* ZrNb2Fe5 (space group R-3m): DFT-r2SCAN volume per atom 14.5 A^3/atom
* MoMn$_3$N$_4$ (space group P6$_3$/mmc, #194): DFT-r2SCAN volume per atom 9.6 A^3/atom
* Fe$_3$VScLu (space group P2$_1$3, #198): DFT-r2SCAN volume per atom 16.1 A^3/atom
* AlGa$_2$SbTe$_6$ (space group P1, #1): r2SCAN+rVV10 volume per atom 31.8 A^3/atom
* Al$_3$SrB (space group P-1, #2): DFT-r2SCAN volume per atom 20.1 A^3/atom
* HfInPSe$_6$ (space group P-1, #2): r2SCAN+rVV10 volume per atom 25.3 A^3/atom
* CaV2O6 (space group C2/m): r2SCAN+rVV10 volume per atom 12.0 A^3/atom
* V$_3$Mn$_2$Mg$_{10}$O$_{15}$ (space group Cm, #8): r2SCAN+U volume per atom 9.7 A^3/atom
* Zn$_3$RhAs$_3$ (space group P1, #1): r2SCAN+rVV10 volume per atom 18.1 A^3/atom
* IrGdO$_3$ (space group R-3, #148): DFT-r2SCAN volume per atom 12.9 A^3/atom
* Cr$_2$Mg$_2$NaF$_{14}$ (space group C2/m, #12): r2SCAN+U volume per atom 14.6 A^3/atom
* ScCa$_4$O$_4$N (space group I4/mmm, #139): r2SCANh volume per atom 13.2 A^3/atom